Computed values

We ran rVV10 on the neutral selenium vacancy in trigonal Bi3Te2Se (P-3m1) (36-atom supercell, referenced to the pure elements) and found that its E_f is 2.00 eV.